{"compound": "α-AlF3(01-12) at its sixfold site", "system": "reaction Al(SCH3)3* → Al vacancy + Al(SCH3)3(g) at a top Al atom (originally bonded to 6 F), 1.92 nm² cell", "method": "ωB97M-V//r²SCAN+rVV10", "remark": "not checked against measurements; a state may be metastable", "etch product desorption energy [eV]": 4.43}
{"compound": "fluorinated (1̄11)-oriented slab of monoclinic ZrO₂ with 18.0 × 10¹⁴ fluorine atoms per cm²", "system": "reaction Zr(acac)4* → Zr vacancy + Zr(acac)4(g) at a top Zr atom (originally bonded to 6 F; already out on the surface, 6.4 Å from its lattice site), for a reconstructed variant of the surface, lateral cell area 1.33 nm²", "method": "HSE06-D3(BJ)//r²SCAN+rVV10", "remark": "not checked against measurements; a state may be metastable; crowded by its periodic images; the surface has many rebuilt forms, and lower ones may exist; the surface is metastable, as it has a lower form", "etch product desorption energy [eV]": 3.89}